According to HISS + one-dimensional multiphonon theory with HSE06 coupling, interstitial Fe in β-Si3N4 (P63/m) (net spin 3 μB at charge -1 and 2 μB at charge -2, in a metastable form at charge -2) (remark: a real capture probably passes through an excited state; such values missed their lab check badly, and real capture can be far faster) has a direct multiphonon-emission cross section for conduction-band electron capture at room temperature, q = -1 of 1.1e-17 cm².
At the DD-r2SCAN + one-dimensional multiphonon theory with HSE06 coupling level, the Au_i defect in m-HfO2 (net magnetization 1 μB (q = +2), 0 μB (q = +1)) (remark: one charge is never the lowest (negative U); one vibration describes it poorly; the host also self-traps holes; such values missed their lab check badly, and real capture can be far faster) shows a direct nonradiative multiphonon hole capture cross section at room temperature, initial charge state +1 of 2.4e-20 cm².
According to r2SCAN + one-dimensional multiphonon theory with HSE06 coupling, the Pt_Ga defect in wurtzite GaN (P6_3mc, #186) (net magnetization 2 μB (q = +1), 3 μB (q = 0)) (remark: from an extrapolated curve; such values missed their lab check badly, and real capture can be far faster) has a direct nonradiative multiphonon hole capture cross section at room temperature, initial charge state 0 of 1.2e-16 cm².
At the HISS + one-dimensional multiphonon theory with HSE06 coupling level, the Zn_Si defect in sinoite (Si2N2O) (N↑ − N↓ equivalent to 2 μB at q = 0 and 1 μB at q = -1, higher-lying local minimum at q = -1) (remark: from an extrapolated curve; near or past the s-wave limit, so it only shows fast capture; such values missed their lab check badly, and real capture can be far faster) shows a direct nonradiative multiphonon hole capture cross section at room temperature, initial charge state -1 of 1.5e-14 cm².
At the r2SCAN + one-dimensional multiphonon theory with HSE06 coupling level, the Rh_Al defect in α-Al2O3 (R-3c, #167) (net magnetization 1 μB (q = -1), 2 μB (q = -2)) (remark: such values missed their lab check badly, and real capture can be far faster) shows a direct multiphonon-emission cross section for conduction-band electron capture at room temperature, q = -1 of 5e-17 cm².
According to DD-r2SCAN + one-dimensional multiphonon theory with HSE06 coupling, the Sc_Si defect in diamond cubic Si (N↑ − N↓ equivalent to 0 μB at q = +1 and 1 μB at q = 0, higher-lying local minimum at q = 0) (remark: it has rearranged away from the named sites; from an extrapolated curve; other routes probably dominate; such values missed their lab check badly, and real capture can be far faster) has a direct nonradiative multiphonon hole capture cross section at room temperature, initial charge state 0 of 2.3e-17 cm².
At the HSE06 + one-dimensional multiphonon theory level, the Bi_In defect in bixbyite In2O3 (Ia-3, #206) (In site, CN = 6 (O), d_avg = 2.19 Å, M = 1 μB (q = +1), 0 μB (q = 0)) (remark: from an extrapolated curve; near or past the s-wave limit, so it only shows fast capture; such values missed their lab check badly, and real capture can be far faster) shows a direct multiphonon-emission cross section for conduction-band electron capture at room temperature, q = +1 of 1.4e-12 cm², a direct multiphonon-emission cross section for conduction-band electron capture at 150 K, q = +1 of 2.9e-12 cm², a direct multiphonon-emission cross section for conduction-band electron capture at 450 K, q = +1 of 9e-13 cm², a direct multiphonon rate coefficient for electron capture at room temperature into the defect with initial charge q = +1 of 3.6e-05 cm³/s and a thermal activation energy of σ_n near 300 K, electron capture at q = +1 of -0.03 eV.
At the HISS + one-dimensional multiphonon theory with HSE06 coupling level, the Cd_Si defect in quartz (SiO2) (P3_221, #154) (net magnetization 1 μB (q = +1), 0 μB (q = 0)) (remark: it has rearranged away from the named sites; the same atoms are lower as another defect; from an extrapolated curve; other routes probably dominate; such values missed their lab check badly, and real capture can be far faster) shows a direct nonradiative multiphonon hole capture cross section at room temperature, initial charge state 0 of 3.3e-16 cm².
At the HSE06 + one-dimensional multiphonon theory level, Mn on Si's site in 4H-SiC (P63mc) (on the hexagonal site of Si, net spin 4 μB at charge -1 and 5 μB at charge -2) (remark: from an extrapolated curve; other routes probably dominate; such values missed their lab check badly, and real capture can be far faster) shows a direct nonradiative multiphonon hole capture cross section at room temperature, initial charge state -2 of 3.9e-24 cm², a direct nonradiative multiphonon hole capture cross section at T = 150 K, initial charge state -2 of 4e-24 cm², a direct nonradiative multiphonon hole capture cross section at T = 450 K, initial charge state -2 of 9.4e-24 cm², a C_p (300 K, direct multiphonon capture, defect charge q = -2 before capture) of 3.6e-17 cm³/s and a thermal activation energy of σ_p near 300 K, hole capture by the defect in charge state -2 of 0.03 eV.
At the DD-r2SCAN + one-dimensional multiphonon theory with HSE06 coupling level, the H_i defect in monoclinic ZrO2 (N↑ − N↓ equivalent to 1 μB at q = 0 and 0 μB at q = -1, higher-lying local minimum at q = 0) (remark: one charge is never the lowest (negative U); such values missed their lab check badly, and real capture can be far faster) shows a direct multiphonon-emission cross section for conduction-band electron capture at room temperature, q = 0 of 3.4e-17 cm².
According to HISS + one-dimensional multiphonon theory with HSE06 coupling, a vacancy of Ga in β-Ga2O3 (C2/m) (on the Ga site with 4 O neighbours at a mean 1.84 Å, net spin 2 μB at charge -1 and 1 μB at charge -2, in a metastable form at charge -2) (remark: one charge is never the lowest (negative U); the host also self-traps holes; from an extrapolated curve; other routes probably dominate; such values missed their lab check badly, and real capture can be far faster) has a direct nonradiative multiphonon hole capture cross section at room temperature, initial charge state -2 of 1.6e-18 cm².
At the r2SCAN + one-dimensional multiphonon theory with HSE06 coupling level, the N_O–Vac_O complex in InGaZnO4 (P2/m, #10) (cation-ordered structure, O site coordinated by 2 Ga + 2 Zn (mean distance 1.99 Å) and O site coordinated by 2 Ga + 2 Zn (mean distance 2.03 Å), total magnetic moment 1 μB for q = 0 and 0 μB for q = -1) (remark: one charge is never the lowest (negative U); one charge would lose its carrier to a band; such values missed their lab check badly, and real capture can be far faster) shows a direct multiphonon-emission cross section for conduction-band electron capture at room temperature, q = 0 of 9.8e-18 cm².
According to DD-r2SCAN + one-dimensional multiphonon theory with HSE06 coupling, the N_Ge defect in diamond-cubic Ge (N↑ − N↓ equivalent to 1 μB at q = 0 and 0 μB at q = -1, higher-lying local minimum at q = 0) (remark: from an extrapolated curve; such values missed their lab check badly, and real capture can be far faster) has a direct nonradiative multiphonon hole capture cross section at room temperature, initial charge state -1 of 6.9e-14 cm².